Calculated properties

When the etch step (*Si)2(*SiCl)Si• + HBr(g) → (*Si)2(*SiCl)SiBr + H(g) (the dangling bond taking Br from HBr) on Si(100)(2×1)-Cl, one Cl atop each dimer atom (1.18 nm² supercell) is calculated with transition-state theory on RPBE//r2SCAN+rVV10 (remark: r2SCAN+rVV10 missed its lab check on barriers; semilocal DFT tends to lower or remove radicals' barriers), the log10 of the rate of crossing the barrier in s⁻¹ (from the gas at 1 Torr, per free site, 25 °C) is -8.9, the log10 of the rate of crossing the barrier in s⁻¹ (from the gas at 1 Torr, per free site, 250 °C) is -3.4 and the log10 of the rate of crossing the barrier in s⁻¹ (from the gas at 1 Torr, per free site, 600 °C) is -0.2.
We ran transition-state theory on ωB97M-V//r2SCAN+rVV10 on the reaction O-SiHMe(OEt)* + H2O → O-SiHMe(OH)* + EtOH (co-reactant's ligand exchange; following O-H* + SiHMe(OEt)2 → O-SiHMe(OEt)* + EtOH; the grafted Si is bonded to one O of the surface) on amorphous SiO₂ with 4.1 OH/nm² (1.45 nm² supercell) (remark: r2SCAN+rVV10 missed its lab check on barriers; one patch of a glass that a learned potential made) and found that its log10 of the rate of crossing the barrier in s⁻¹ (from the gas at 1 Torr, per free site, 100 °C) is -6.9, its log10 of the rate of crossing the barrier in s⁻¹ (from the gas at 1 Torr, per free site, 200 °C) is -5.2, its log10 of the rate of crossing the barrier in s⁻¹ (from the gas at 1 Torr, per free site, 300 °C) is -4.1, its log10 of the rate of crossing the barrier in s⁻¹ (from the gas at 1 Torr, per free site, 400 °C) is -3.3, its log10 of the rate constant of crossing the barrier in s⁻¹ (from the adsorbed state, 100 °C) is -1.9 and its log10 of the rate constant of crossing the barrier in s⁻¹ (from the adsorbed state, 200 °C) is 0.9.
We ran transition-state theory on rev-vdW-DF2//r2SCAN+rVV10 on the reaction PH3(g) + H* → PH2* + H2(g) (exchange with a surface group; the two bonds swap partners) at a surface Ge atom next to Si on Si(001)-(2×1)-H surface (2.36 nm² supercell) (remark: not checked against measurements) and found that its log10 of the rate of crossing the barrier in s⁻¹ (from the gas at 1 Torr, per free site, 400 °C) is -10.1, its log10 of the rate of crossing the barrier in s⁻¹ (from the gas at 1 Torr, per free site, 600 °C) is -7.0, its log10 of the rate of crossing the barrier in s⁻¹ (from the gas at 1 Torr, per free site, 800 °C) is -5.0 and its log10 of the rate of crossing the barrier in s⁻¹ (from the gas at 1 Torr, per free site, 1000 °C) is -3.6.